Q: What does DFT (r2SCAN) give for PtAuAgZn in P4mm?
A: The 300 K lattice-scattering resistivity in the basal plane is 4.155 μΩ cm, the 300 K lattice-scattering resistivity along c is 4.170 μΩ cm, the electron-phonon coupling strength λ is 0.202 and the mean free path of electrons at 300 K is 27.21 nm.

Task: estimate the DFT (r2SCAN) result for La1 Mg1 Ni1 Si2 in I-4m2 (on the lattice of MgLaPdSi2).
Answer: 300 K lattice-scattering resistivity in the basal plane 20.77 μΩ cm, 300 K lattice-scattering resistivity along c 29.27 μΩ cm, electron-phonon coupling strength λ 0.249 and mean free path of electrons at 300 K 9.979 nm

Q: What does DFT (r2SCAN) give for Au1 Ba2 Mg1 in P3m1?
A: The 300 K lattice-scattering resistivity in the basal plane is 89.85 μΩ cm, the 300 K lattice-scattering resistivity along c is 81.96 μΩ cm, the electron-phonon coupling strength λ is 0.494 and the mean free path of electrons at 300 K is 2.956 nm.

Q: What does DFT-PBEsol give for C1 Ge2 N1 Zr4 in P-3m1 (on the lattice of Zr4Sn2CN)?
A: The 300 K lattice-scattering resistivity in the basal plane is 37.33 μΩ cm, the 300 K lattice-scattering resistivity along c is 87.24 μΩ cm, the electron-phonon coupling strength λ is 0.848 and the mean free path of electrons at 300 K is 3.384 nm.

Q: What does DFT (r2SCAN) give for Ag5 Al1 in P-62m?
A: The 300 K lattice-scattering resistivity in the basal plane is 5.471 μΩ cm, the 300 K lattice-scattering resistivity along c is 3.692 μΩ cm, the electron-phonon coupling strength λ is 0.231 and the mean free path of electrons at 300 K is 23.80 nm.

Task: estimate the DFT (r2SCAN) result for Nb1 Ni4 in I4/m.
Answer: 300 K lattice-scattering resistivity in the basal plane 45.22 μΩ cm, 300 K lattice-scattering resistivity along c 47.06 μΩ cm, electron-phonon coupling strength λ 0.398 and mean free path of electrons at 300 K 3.367 nm

Q: What does DFT (r2SCAN) give for Al2 La1 Mg1 Zn2 in P-3m1?
A: The 300 K lattice-scattering resistivity in the basal plane is 31.68 μΩ cm, the 300 K lattice-scattering resistivity along c is 29.87 μΩ cm, the electron-phonon coupling strength λ is 0.515 and the mean free path of electrons at 300 K is 6.444 nm.

Task: estimate the DFT (r2SCAN) result for In1 Pd5 in P-6m2.
Answer: 300 K lattice-scattering resistivity in the basal plane 28.65 μΩ cm, 300 K lattice-scattering resistivity along c 62.01 μΩ cm, electron-phonon coupling strength λ 0.499 and mean free path of electrons at 300 K 5.128 nm

Q: What does DFT (r2SCAN) give for Co1 Ir1 Si4 in R-3m?
A: The 300 K lattice-scattering resistivity in the basal plane is 20.24 μΩ cm, the 300 K lattice-scattering resistivity along c is 40.25 μΩ cm, the electron-phonon coupling strength λ is 0.775 and the mean free path of electrons at 300 K is 5.274 nm.

Task: estimate the DFT-PBEsol result for Al4 Au1 Zn1 in I4_1/amd (on the lattice of NiZnAl4).
Answer: 300 K lattice-scattering resistivity in the basal plane 5.962 μΩ cm, 300 K lattice-scattering resistivity along c 6.680 μΩ cm, electron-phonon coupling strength λ 0.222 and mean free path of electrons at 300 K 26.34 nm

Q: What does DFT (r2SCAN) give for Hf1 Sn1 Ta1 Ti1 in P4mm?
A: The 300 K lattice-scattering resistivity in the basal plane is 31.89 μΩ cm, the 300 K lattice-scattering resistivity along c is 35.40 μΩ cm, the electron-phonon coupling strength λ is 0.406 and the mean free path of electrons at 300 K is 4.787 nm.

Q: What does DFT (r2SCAN) give for Mg2 Pt3 Sc2 in R-3m?
A: The 300 K lattice-scattering resistivity in the basal plane is 14.99 μΩ cm, the 300 K lattice-scattering resistivity along c is 18.78 μΩ cm, the electron-phonon coupling strength λ is 0.234 and the mean free path of electrons at 300 K is 10.30 nm.

Q: What does DFT-PBEsol give for Ag5 Se1 in P-62m?
A: The 300 K lattice-scattering resistivity in the basal plane is 25.89 μΩ cm, the 300 K lattice-scattering resistivity along c is 13.39 μΩ cm, the electron-phonon coupling strength λ is 0.225 and the mean free path of electrons at 300 K is 14.86 nm.

Task: estimate the DFT (r2SCAN) result for Ba1 Ca1 Mg1 in P4/nmm.
Answer: 300 K lattice-scattering resistivity in the basal plane 38.49 μΩ cm, 300 K lattice-scattering resistivity along c 52.35 μΩ cm, electron-phonon coupling strength λ 0.325 and mean free path of electrons at 300 K 6.143 nm

Q: What does DFT (r2SCAN) give for SrCuSi3 in I4mm?
A: The 300 K lattice-scattering resistivity in the basal plane is 10.93 μΩ cm, the 300 K lattice-scattering resistivity along c is 60.04 μΩ cm, the electron-phonon coupling strength λ is 0.375 and the mean free path of electrons at 300 K is 13.70 nm.

Q: What does DFT (r2SCAN) give for Co1 La1 Si3 in I4mm?
A: The 300 K lattice-scattering resistivity in the basal plane is 26.38 μΩ cm, the 300 K lattice-scattering resistivity along c is 32.23 μΩ cm, the electron-phonon coupling strength λ is 0.397 and the mean free path of electrons at 300 K is 6.914 nm.